Calculated properties

At the DFT-PBEsol level, K2TaNbO6 (space group Imm2) shows a mean atomic volume of 12.7 Å3/atom. According to DFT-PBEsol, ZrPdNiAl (space group F-43m, No. 216) has a mean atomic volume of 15.2 Å3/atom.